[r2SCAN+rVV10 and r2SCAN] hexagonal InS (space group P-6m2): effective longitudinal optical phonon frequency = 37 meV
[DFT (r2SCAN)] Ba2NbN3 (space group C2/c): effective longitudinal optical phonon frequency = 41 meV
[r2SCAN+U] cubic Y2Ni2O7 (space group Fd-3m): effective longitudinal optical phonon frequency = 49 meV
[DFT (r2SCAN)] Tb3Au3Sb4 (space group I-43d): effective longitudinal optical phonon frequency = 13 meV